Simulation summary

- gaseous BiMe⁻, doublet, anion of: methylbismuth: ωB97X-D3(BJ) Hirshfeld atomic charge of Bi -0.69 e, methyl ligand Hirshfeld charge q(Me) -0.31 e, Hirshfeld atomic spin population of bismuth 0.95, net Hirshfeld spin population (α − β) on Me 0.05
- gaseous Bi(SH), name: (sulfanyl)bismuth: ωB97X-D3(BJ) Hirshfeld atomic charge of Bi 0.15 e, Hirshfeld partial charge of the hydrosulfido ligand -0.15 e, Hirshfeld atomic spin population of bismuth 1.84, Hirshfeld spin population on the sulfanyl ligand 0.16
- gaseous BiF3⁺, doublet, cation of: bismuth trifluoride: ωB97X-D3(BJ) Hirshfeld atomic charge of Bi 1.30 e, Hirshfeld atomic charge of each F -0.10 e, Hirshfeld atomic spin population of bismuth 0.31, Hirshfeld spin population ρ_spin of each F 0.23
- gaseous Bi(NH2)2⁺, singlet, cation of: diamidobismuth: ωB97X-D3(BJ) Hirshfeld atomic charge of Bi 0.94 e, Hirshfeld q(NH2) per ligand 0.03 e
- gaseous BiH3⁻, doublet, anion of: bismuth trihydride: ωB97X-D3(BJ) (remark: the ion is at best metastable) Hirshfeld atomic charge of Bi -0.42 e, lowest Hirshfeld partial charge on any H atom -0.23 e, maximum Hirshfeld partial charge among the H atoms -0.12 e, Hirshfeld atomic spin population of bismuth 0.62, lowest Hirshfeld atomic spin density among the H atoms 0.01, highest hydrogen atomic spin population (Hirshfeld) 0.18
- gaseous BiMe2, name: dimethylbismuth: ωB97X-D3(BJ) Hirshfeld atomic charge of Bi 0.24 e, net charge on each methyl ligand from Hirshfeld population analysis -0.12 e, Hirshfeld atomic spin population of bismuth 0.91, sum of Hirshfeld atomic spin populations within each CH3 ligand 0.05
- gaseous BiO, name: bismuth monoxide: ωB97X-D3(BJ) Hirshfeld atomic charge of Bi 0.43 e, Hirshfeld atomic charge of O -0.43 e, Hirshfeld atomic spin population of bismuth 0.77, Hirshfeld atomic spin population of oxygen 0.23
- gaseous BiF5, name: bismuth pentafluoride: ωB97X-D3(BJ) Hirshfeld atomic charge of Bi 1.00 e, Hirshfeld atomic charge of each F -0.20 e